DFT results

Q: What does PBEsol on HSE06 geometries give for a hafnium–vacancy defect pair (Hf_In–V_In) in bixbyite In2O3 (space group Ia-3, #206) (charge -1, spin 1/2, on the In site with 6 O at a mean 2.18 Å and the In site with 6 O at a mean 2.19 Å, about C1 symmetry, nucleus: In with 6 O at 2.14 to 2.20 Å, 4.5 Å from the atom with the most spin) (remark: this charge is never the stable one; the isotropic part lacks core polarization)?
A: The isotropic ¹¹⁵In hyperfine coupling a is -38.7 MHz and the axial ¹¹⁵In hyperfine coupling b (A∥ = a + 2b) is 1.83 MHz.